compound & system & functional & remark & result \\
\hline
bond-breaking step MoCl$_5$* → MoCl$_4$* + Cl* on aluminum-precovered molybdenum (110), 14.3 Al nm⁻² & 1.12 nm² cell & rev-vdW-DF2 & this method missed its lab check on clean surfaces' barriers; it may split as it lands & transition-state energy relative to the adsorbed reactant 0.06 eV \\
the reaction HCOOH* → CHOH* + O* on Ir(111) precovered with 1.9 (EtCp) per nm² & 1.61 nm² cell & RPBE//rev-vdW-DF2 & - & transition-state energy relative to the adsorbed reactant 1.64 eV; transition-state energy relative to the separately adsorbed products 0.96 eV \\
Cl loss from adsorbed AlCl3 to give AlCl2* and Cl* on the Al/Sc termination of Al3Sc(111) in the presence of preadsorbed Sc (10.3 atoms nm⁻²) & periodic surface cell of 1.16 square nanometres & rev-vdW-DF2 & this method missed its lab check on clean surfaces' barriers; the program warned about an electronic state; an adsorbed state may be short-lived; it may split as it lands; the surface itself rearranges & transition-state energy relative to the adsorbed reactant 0.19 eV \\
AlH$_3$Cl* → AlH$_3$* + Cl* on Al/Ru-terminated RuAl(110) & - & optB88-vdW//rev-vdW-DF2 & the same calculation in rev-vdW-DF2 missed its lab check; the saddle is mainly another motion than the bond's breaking & transition-state energy relative to the adsorbed reactant 0.07 eV \\
I loss from adsorbed AlI$_3$ to give AlI$_2$* and I* on the Al/Ni termination of NiAl(110) after preadsorption of 7.5 Cl atoms nm⁻² & 0.94 nm² cell & rev-vdW-DF2 & this method missed its lab check on clean surfaces' barriers; it may split as it lands; the saddle has no imaginary mode on a rigid slab & transition-state energy relative to the adsorbed reactant 0.40 eV \\
the reaction Si2H6* → SiH3SiH2* + H* on Si-terminated PtSi(011) (axes b < a < c) precovered with 3.8 CH2CHCH2 per nm² & 1.58 nm² cell & RPBE//rev-vdW-DF2 & the saddle has no imaginary mode on a rigid slab; the barrier may be too low, as DFT didn't follow the whole path; the reactant is unbound in this method, so this means little & transition-state energy relative to the adsorbed reactant 1.13 eV \\
the reaction Hf(CH3)(Cp)* → Hf(Cp)* + CH3* on Hf/N-terminated HfN(100) & - & r²SCAN+rVV10//rev-vdW-DF2 & the same calculation in rev-vdW-DF2 missed its lab check & transition-state energy relative to the adsorbed reactant 1.21 eV \\
the reaction Ru(hfac)2(CO)2* → Ru(hfac)(CO)2* + hfac* on Ru(0001) precovered with 15.7 Zn per nm² & 1.59 nm² cell, hfac: hexafluoroacetylacetonate & optB88-vdW//rev-vdW-DF2 & the same calculation in rev-vdW-DF2 missed its lab check on clean surfaces' barriers; DFT didn't follow the whole path & transition-state energy relative to the adsorbed reactant 0.97 eV; transition-state energy relative to the gas-phase reactant 0.31 eV \\
I transfer from adsorbed SiI$_2$OCH(CH$_3$)$_2$ to the Si/Ti-terminated C54-TiSi$_2$(131) surface (unit cell with a < b < c) to give SiIOCH(CH$_3$)$_2$* and I* & - & r²SCAN+rVV10//rev-vdW-DF2 & the same calculation in rev-vdW-DF2 missed its lab check & transition-state energy relative to the adsorbed reactant 0.02 eV \\
reaction AlH2(N(CH3)2)* → AlH2* + N(CH3)2* on Al/Cu-terminated η2-CuAl(001) (axes b < c < a) & - & rev-vdW-DF2 & this method missed its lab check & transition-state energy relative to the adsorbed reactant 1.07 eV; transition-state energy relative to the gas-phase reactant -1.52 eV \\
the reaction Al(N(CH3)2)2F* → Al(N(CH3)2)2* + F* on Al-terminated D023-ZrAl3(110) & - & RPBE//rev-vdW-DF2 & - & transition-state energy relative to the adsorbed reactant 0.49 eV; transition-state energy relative to the gas-phase reactant -1.22 eV \\
the reaction cyclo[C(CH3)(SiCl2)CHCHCHCH]* → cyclo[C(CH3)(SiCl)CHCHCHCH]* + Cl* on Sc/Si-terminated ScSi(010) (axes c < a < b) & - & rev-vdW-DF2 & this method missed its lab check; the saddle is mainly another motion than the bond's breaking; further bonds break past the saddle; the top lies below the separated reactants or products & transition-state energy relative to the adsorbed reactant 0.02 eV \\
the reaction cyclo[CH2CH2CHCHCH]* → CpH* + H* on Al/Cu-terminated θ-CuAl2(101) & - & RPBE//rev-vdW-DF2 & - & transition-state energy relative to the adsorbed reactant 0.83 eV \\
elementary step Mo(CH$_3$NCH$_2$)* → Mo* + CH$_3$NCH$_2$* on the Si-terminated Mo$_5$Si$_3$(110) slab & - & RPBE//rev-vdW-DF2 & - & transition-state energy relative to the adsorbed reactant 1.52 eV \\
elementary step SiF$_4$* → SiF$_3$* + F* on RuSi(110) (CsCl structure, Ru/Si termination) precovered with 12.3 F nm⁻² & 0.97 nm² cell & RPBE//rev-vdW-DF2 & the surface itself rearranges; the layer rearranges into a lower form than its reference; an adsorbed state may be short-lived; the layer has a lower arrangement that the search missed; counts from the reactant's rearranged layer; may include a further rebuilding of the surface; the reactant is unbound in this method, so this means little & transition-state energy relative to the adsorbed reactant 2.75 eV \\
SiH$_2$CH$_3$(ads) → CH$_3$(ads) + SiH$_2$(ads) on Pt(111) & - & rev-vdW-DF2 & this method missed its lab check; the path may rise further; only an estimate, as no saddle converged; further bonds break past the saddle & transition-state energy relative to the adsorbed reactant 0.01 eV \\
dissociation of CH$_3$NH* into CH$_2$NH* and H* on the Si-terminated HfSi(210) surface (lattice parameters b < c < a) & - & r²SCAN+rVV10//rev-vdW-DF2 & the same calculation in rev-vdW-DF2 missed its lab check & transition-state energy relative to the adsorbed reactant 0.99 eV \\
the reaction Rh(EtCp)(cod)* → Rh(EtCp)* + cod* on Rh(111) precovered with 10.2 H per nm² & 1.57 nm² cell, cod: 1,5-cyclooctadiene & optB88-vdW//rev-vdW-DF2 & the same calculation in rev-vdW-DF2 missed its lab check on clean surfaces' barriers; DFT didn't follow the whole path & transition-state energy relative to the adsorbed reactant 1.43 eV \\
the reaction SiHN(CH3)2* → N(CH3)2* + SiH* on Co/Si-terminated CoSi2(110) & - & rev-vdW-DF2 & this method missed its lab check & transition-state energy relative to the adsorbed reactant 0.51 eV \\
the reaction Ni(CH2CHCH2)2* → Ni(CH2CHCH2)* + CH2CHCH2* on Si-terminated NiSi2(111) precovered with 15.6 Ni per nm² & 1.15 nm² cell & rev-vdW-DF2 & this method missed its lab check on clean surfaces' barriers; an adsorbed state may be short-lived; an earlier saddle may be higher & transition-state energy relative to the adsorbed reactant 0.01 eV \\
splitting of surface-bound WOCl$_4$ into adsorbed WCl$_4$ and one oxygen adatom on the silicon-terminated (112) face of tetragonal WSi$_2$ precovered with 7.2 hydrogen atoms per square nanometer & 1.24 nm² cell & optB88-vdW//rev-vdW-DF2 & the same calculation in rev-vdW-DF2 missed its lab check on clean surfaces' barriers; the layer rearranges into a higher form than its reference, and a lower one may exist; DFT didn't follow the whole path & transition-state energy relative to the adsorbed reactant 1.38 eV \\
the reaction SiHCl3* → SiCl3* + H* on Si-terminated tetragonal MoSi2(112) precovered with 1.8 C6H6 per nm² & 1.65 nm² cell & rev-vdW-DF2 & this method missed its lab check on clean surfaces' barriers; only an estimate, as no saddle converged & transition-state energy relative to the adsorbed reactant 0.50 eV \\
the reaction NiCp(NO)* → Ni(Cp)* + NO* on Ni-terminated δ-Ni2Si(100) (axes b < a < c) precovered with 5.7 CH3 per nm² & 1.05 nm² cell & r²SCAN+rVV10//rev-vdW-DF2 & the same calculation in rev-vdW-DF2 missed its lab check on clean surfaces' barriers; the layer rearranges into a higher form than its reference, and a lower one may exist; DFT didn't follow the whole path & transition-state energy relative to the adsorbed reactant 0.82 eV; transition-state energy relative to the gas-phase reactant -0.95 eV \\
the reaction SiHF2* → SiHF* + F* on Si/Ti-terminated Ti5Si3(0001) & - & RPBE//rev-vdW-DF2 & the program warned about an electronic state; the barrier may be too low, as DFT didn't follow the whole path & transition-state energy relative to the adsorbed reactant 0.40 eV \\
reaction Cu(hfac)(vtms)* → Cu(CF3C(O)CC(CF3)O)(vtms)* + H* on Cu(111) & hfac: hexafluoroacetylacetonate, vtms: vinyltrimethylsilane, SiC5H12 & rev-vdW-DF2 & this method missed its lab check & transition-state energy relative to the adsorbed reactant 2.20 eV; transition-state energy relative to the gas-phase reactant 0.99 eV \\
Si$_2$Cl$_6$(ads) → SiCl$_2$SiCl$_3$(ads) + Cl(ads) on iPr-amd-precovered (1.3 nm⁻²) Ni/Si-terminated NiSi(111) & 1.54 nm² cell, iPr-amd: N,N'-diisopropylacetamidinate & optB88-vdW//rev-vdW-DF2 & the same calculation in rev-vdW-DF2 missed its lab check on clean surfaces' barriers & transition-state energy relative to the adsorbed reactant 0.50 eV; transition-state energy relative to the gas-phase reactant -0.38 eV \\
Nb(CH$_3$)$_3$Cl$_2$* → Nb(CH$_3$)$_2$Cl$_2$* + CH$_3$* on Si-terminated NbSi$_2$(10$\bar{1}$2) with 6.5 CH$_3$ nm⁻² preadsorbed & 1.53 nm² cell & r²SCAN+rVV10//rev-vdW-DF2 & the same calculation in rev-vdW-DF2 missed its lab check on clean surfaces' barriers; the surface itself rearranges; the barrier may be far too high, as the path may not begin at the reactant's lowest pose; the saddle has no imaginary mode on a rigid slab; the layer rearranges into a higher form than its reference, and a lower one may exist; may include a further rebuilding of the surface & transition-state energy relative to the adsorbed reactant 1.63 eV \\
the reaction SiH3CH3* → CH3* + SiH3* on Si-terminated MnP-type RhSi(011) (axes b < a < c) precovered with 8.8 CH3 per nm² & 1.58 nm² cell & rev-vdW-DF2 & this method missed its lab check on clean surfaces' barriers; the layer rearranges into a lower form than its reference; the layer has a lower arrangement that the search missed; counts from the reactant's rearranged layer; the top may be too high, as its layer is in a higher form than the reactant's; the search may have missed a lower arrangement of the layer; only an estimate, as no saddle converged & transition-state energy relative to the adsorbed reactant 3.35 eV \\